## orthorhombic antiperovskite Ca<sub>3</sub>SiO [Pnma], (010) slab, outermost layer half a plane of Ca, subsurface CaSi, from the bulk band edges
r2SCAN results
remark: The ionisation energy lies outside the usual range, so it may be wrong
valence band maximum below the vacuum level: 2.04 eV

## C<sub>6</sub>H<sub>12</sub>N<sub>2</sub>O<sub>6</sub>P<sub>2</sub>Zn<sub>2</sub> [P2<sub>1</sub>/c], (10-1) slab, outermost layer H, subsurface half a plane of C, N and OH, from the bulk band edges
r²SCAN+rVV10 results
valence band maximum below the vacuum level: 6.38 eV

## NiCoCr<sub>4</sub>S<sub>8</sub> [F-43m], (100) slab, outermost layer Cr<sub>2</sub>S<sub>4</sub>, subsurface Co, Cr<sub>2</sub>S<sub>4</sub> and Ni, from the bulk band edges
r2SCAN results
valence band maximum below the vacuum level: 6.02 eV

## Hf<sub>3</sub>SiO<sub>8</sub> [P-43m], (100) slab, outermost layer 2 O, subsurface 2 Hf, from the bulk band edges
HSE06 results
valence band maximum below the vacuum level: 8.82 eV

## Ho7PtI12 [R-3], (10-10) surface, ending in I over I, I, Ho, I, Ho, I, I, Ho and HoPt, from the bulk band edges
r²SCAN+rVV10 results
remark: 4f levels left out
valence band maximum below the vacuum level: 3.71 eV

## AgCuIn<sub>2</sub>Te<sub>4</sub> [I-4], (110) slab, outermost layer Te, subsurface AgIn, from the bulk band edges
HSE06 results
valence band maximum below the vacuum level: 5.29 eV

## Co<sub>3</sub>InSnS<sub>2</sub> [R-3m], (0001) slab, outermost layer S, subsurface Co<sub>3</sub>Sn, from the bulk band edges
r2SCAN results
valence band maximum below the vacuum level: 5.50 eV

## Ca2Mg2As3 [C2/m], (100) surface, ending in Ca over As, from the bulk band edges
HSE06 results
valence band maximum below the vacuum level: 2.53 eV

## SrSiN<sub>2</sub> [P2<sub>1</sub>/c], (010) slab, outermost layer Sr, subsurface N, from the bulk band edges
HSE06 results
valence band maximum below the vacuum level: 4.28 eV

## C<sub>12</sub>H<sub>12</sub>BN<sub>8</sub>Tl [P-1], (100) slab, outermost layer Tl, subsurface H, from the bulk band edges
HSE06 results
valence band maximum below the vacuum level: 6.11 eV

## BaCo<sub>3</sub>O<sub>6</sub> [C2/m], (010) slab, outermost layer CoO<sub>2</sub>, subsurface BaCoO<sub>2</sub>, from the bulk band edges
r²SCAN+U results
valence band maximum below the vacuum level: 5.94 eV

## scheelite-type yttrium orthovanadate, (001) slab, outermost layer 2 O, subsurface YV, from the bulk band edges
HSE06 results
valence band maximum below the vacuum level: 8.32 eV

## Mg<sub>5</sub>Te<sub>4</sub>Se [P3m1], (11-20) slab, outermost layer Mg<sub>5</sub>Te<sub>4</sub>Se, subsurface Mg<sub>5</sub>Te<sub>4</sub>Se, from the bulk band edges
r²SCAN+rVV10 results
valence band maximum below the vacuum level: 5.99 eV

## RbH<sub>2</sub>I<sub>3</sub>O<sub>9</sub> [P1], (001) slab, outermost layer O (out of HO<sub>2</sub>), subsurface H, from the bulk band edges
r2SCAN results
valence band maximum below the vacuum level: 7.35 eV

## LiMo<sub>2</sub>SbO<sub>8</sub> [C2/c], (20-1) slab, outermost layer O, subsurface half a plane of Sb and 2 O, from the bulk band edges
r2SCAN results
valence band maximum below the vacuum level: 7.14 eV

## SiSeS [P21/c], (100) surface, ending in Se over S, from the bulk band edges
r²SCAN+rVV10 results
valence band maximum below the vacuum level: 6.40 eV

## LiWSbO<sub>6</sub> [Pbcn], (110) slab, outermost layer LiO, subsurface O, from the bulk band edges
HSE06 results
valence band maximum below the vacuum level: 8.60 eV

## La(H2PO2)3 [P-1], (101) surface, ending in H (out of H2O) over PO, H, H, H, HO (out of H2O) and PO, from the bulk band edges
r2SCAN results
valence band maximum below the vacuum level: 6.64 eV

## Zn2Fe2OTe3 [P-4m2], (001) surface, ending in half a plane of Te over Fe, Te and Fe, from the bulk band edges
HSE06 results
valence band maximum below the vacuum level: 6.34 eV

## LiNb<sub>13</sub>O<sub>33</sub> [C2/m], (100) slab, outermost layer half a plane of O, subsurface Nb, O, half a plane of O, NbO, O, half a plane of O and NbO<sub>2</sub>, from the bulk band edges
r2SCAN results
valence band maximum below the vacuum level: 6.26 eV

## CdZnTe<sub>2</sub> [R3m], (01-18) slab, outermost layer Te, subsurface CdZnTe, from the bulk band edges
HSE06 results
valence band maximum below the vacuum level: 5.66 eV

## BaGdAuSe<sub>3</sub> [Cmcm], (010) slab, outermost layer half a plane of Ba, subsurface 2 Se, from the bulk band edges
r²SCAN+rVV10 results
valence band maximum below the vacuum level: 2.68 eV

## Ga3AlO6 [P-1], (011) surface, ending in Ga over O, from the bulk band edges
HSE06 results
valence band maximum below the vacuum level: 9.06 eV

## KAlH4P4O14 [P-1], (010) surface, ending in half a plane of KH2 over O, from the bulk band edges
HSE06 results
valence band maximum below the vacuum level: 7.45 eV

## K<sub>3</sub>NpO<sub>4</sub>(OH)<sub>2</sub>·2H<sub>2</sub>O [P2<sub>1</sub>/c], (001) slab, outermost layer O<sub>2</sub>H, subsurface H, from the bulk band edges
HSE06 results
valence band maximum below the vacuum level: 6.83 eV

## Rb4Mg3H10 [Cmce], (010) surface, ending in RbH over Mg, from the bulk band edges
r2SCAN results
valence band maximum below the vacuum level: 3.72 eV

## CaP [P-62m], (11-20) surface, ending in 2 Ca over Ca and 6 P, from the bulk band edges
HSE06 results
remark: The ionisation energy lies outside the usual range, so it may be wrong
valence band maximum below the vacuum level: 2.26 eV

## BaCuO<sub>2</sub> (barium cuprate) [Cmcm], (001) slab, outermost layer BaCuO<sub>2</sub>, subsurface BaCuO<sub>2</sub>, pattern: 2 of 2 that end so, from the bulk band edges
r2SCAN results
valence band maximum below the vacuum level: 3.59 eV

## VFe<sub>4</sub>AlSi<sub>2</sub> [R-3m], (10-11) slab, outermost layer Fe, subsurface Si, Fe and V, from the bulk band edges
HSE06 results
valence band maximum below the vacuum level: 4.29 eV

## CaAgSb [P63mc], (11-20) surface, ending in CaAgSb over CaAgSb, from the bulk band edges
r²SCAN+rVV10 results
valence band maximum below the vacuum level: 3.61 eV

## spinel zinc manganite, (101) slab, outermost layer half a plane of Mn, subsurface Zn, from the bulk band edges
HSE06 results
valence band maximum below the vacuum level: 4.97 eV

## α-NaFeO2-type SrHfN<sub>2</sub>, (10-14) slab, outermost layer N, subsurface SrHf, from the bulk band edges
HSE06 results
valence band maximum below the vacuum level: 3.26 eV